Simulation summary

compound	space group	system	theory	remark	result
Sc4C3	I-43d	La substituting for Sc, 1 in 16	DFT (r2SCAN)	-	substitution energy E_sub 2.13 eV
Zr3O	R-3c, No. 167	Bi dopant on a Zr site, on 1 of 24 sublattice sites	N12	-	density of states within about 0.4 eV of the Fermi energy 0.700 states/eV per atom
K3YbV2O8	P-3m1	neutral K vacancy (20-fold site), 28-atom cell	DFT-PBEsol	doubtful	average outward displacement of the defect's nearest neighbors 0.004 angstrom; max. displacement of host atoms 0.094 angstrom
(110) Sc2PdAg surface	Fm-3m, No. 225	4.7 Å thick layer	rev-vdW-DF2	-	density of states within about 0.2 eV of the Fermi energy 1.049 states/eV per atom
SrPt3P	C2/m, No. 12	Al dopant on a Pt site (12-fold site), on 1 of 18 sublattice sites	DFT (r2SCAN)	-	cell length a 8.287 angstrom; cell parameter along the b axis 8.204 angstrom; c-axis lattice parameter 5.447 angstrom; avg. dopant–NN distance (2 neighbors) 2.540 angstrom; change in average atomic volume 0.388 %
(110) BeCd2O3 surface	Cmc21, No. 36	10.0 Å thick layer	r²SCAN+D3(BJ)-ATM	-	surface energy per unit area 2.06 J m-2
Ga4Al4As7Sb	Cm	Ge substituting for Al (site 4 of 4), 1 in 8	DFT-PBEsol	doubtful	total spin moment per cell 0.089 μ_B; maximum spin magnetic moment on a single atom 0.013 μ_B
Zr6MnPb2	P-62m	-	hybrid DFT (HSE06)	-	formation energy per atom -0.06 eV/atom
LaRhAgGa2	P4/nmm, No. 129	-	DFT (r2SCAN)	-	density of states within about 0.2 eV of the Fermi energy 0.499 states/eV per atom
wurtzite ZnSe	P63mc	Si substituting for Zn, 1 in 18	DFT (r2SCAN)	-	substitution energy E_sub 3.18 eV
Cs3PtH5	P4/mbm, No. 127	K dopant on a Cs site (14-fold site), on 1 of 12 sublattice sites	DD-r²SCANH	-	theoretical largest energy gap near the Fermi level 4.265 eV; theoretical energy gap between occupied and unoccupied states 4.265 eV
ordered Ba2PdTe0.5S0.5	Imma, No. 74	-	PET-OMAD-S+D3(BJ) (machine-learned potential)	-	Voigt–Reuss–Hill shear modulus 19.31 GPa; Young's modulus (Voigt–Reuss–Hill average) 50.58 GPa; highest zone-center phonon frequency of the computed cell 161.6 1/cm; alloy formation enthalpy from the Imma parent compounds Ba2PdS and Ba2PdTe 46.59 meV atom⁻¹; polycrystalline Poisson's ratio ν (Hill average) 0.309; longitudinal sound velocity vl (polycrystalline) 3.517 km/s
Bi4Sb2S2Te7	-	two-dimensional (2D) nanosheet	PBEsol+D3(BJ)	doubtful	IP 5.45 eV
Sr2CaAsPO8	R3m, No. 160	-	r²SCAN+D4	doubtful: it includes the strain energy of another functional's geometry	formation energy per atom -2.89 eV/atom
ZrCoGe	P4/nmm, No. 129	-	DFT-PBEsol	without LO-TO splitting	highest optical phonon frequency at Γ 296 1/cm
Ta8V	I4/mmm, No. 139	Sc dopant on a Ta site (14-fold site), on 1 of 24 sublattice sites	DFT (r2SCAN)	doubtful	substitution energy E_sub 0.74 eV
La2RuCo3	P63/mmc	(10-10) surface, 4.4 Å film	DFT-PBEsol	-	surface energy per unit area 1.21 J m-2
(100) Cu2AlBSe4 surface	I-4, No. 82	8.1 Å thick layer	HISS+SOC	doubtful: it includes the strain energy of another functional's geometry	surface energy per unit area 0.87 J m-2
FeCo2Pt5Ni2	P4/mmm	(110) surface, 7.6 Å film	hybrid DFT (HSE06)	doubtful: it includes the strain energy of another functional's geometry	surface energy per unit area 1.87 J m-2
InAuZrTe3	-	(010) film, about 8 Å thick (on the ordered crystal's own axes), with Tl for the outermost In	MS1	-	work function 3.68 eV
VMoC	P3m1, No. 156	-	DFT (r2SCAN)	-	density of states within about 0.4 eV of the Fermi energy 0.487 states/eV per atom
(100) Ti3MoN2 surface	C2/m, No. 12	8.5 Å thick layer	DFT (r2SCAN)	-	average nearest-neighbor distance ⟨dNN⟩ 2.061 angstrom; slab thickness between the outermost nuclei 6.703 angstrom; shortest interatomic distance 2.000 angstrom
ScFe4Ga	F-43m, No. 216	neutral Fe vacancy, supercell size: 24 atoms, reference: pure elements	hybrid DFT (HSE06)	doubtful: it includes the strain energy of another functional's geometry	ΔEf 1.07 eV
Ti2CF2	-	neutral F vacancy in a sheet, supercell size: 45 atoms, reference: pure elements	hybrid DFT (HSE06)	doubtful: it includes the strain energy of another functional's geometry	ΔEf 5.51 eV
HfZr2TiS4O4	C2	-	DFT-PBEsol	-	V/N 17.4 Å3/atom
Zr6RuSe2	P-62m, No. 189	-	DFT (r2SCAN)	-	V/N 19.9 Å3/atom
(010) HfNbCoSi2 surface	C2/m, No. 12	3.8 Å thick layer	DFT-PBEsol	-	work function 4.48 eV
(001) Pd4Ag surface	Immm, No. 71	6.9 Å thick layer	DFT (r2SCAN)	-	density of states within about 0.2 eV of the Fermi energy 1.689 states/eV per atom
RuWO5	Amm2, No. 38	-	PET-MAD-S 1.6 (machine-learned potential)	-	K0 196 GPa
Cu4Al2InGaO8	C2/m	-	r²SCANh	doubtful: it includes the strain energy of another functional's geometry	alloy formation enthalpy from the P2/m parent compounds Cu2AlGaO4 and Cu2AlInO4 15.43 meV atom⁻¹
Mg3Ga13	Amm2	neutral Ga vacancy (site 1 of 7), 32-atom cell	DFT-PBEsol	-	density of states within about 0.4 eV of the Fermi energy 0.400 states/eV per atom
(010) Pd8Ga2Ge surface	Immm, No. 71	10.5 Å thick layer	HSEsol	-	density of states within about 0.2 eV of the Fermi energy 0.288 states/eV per atom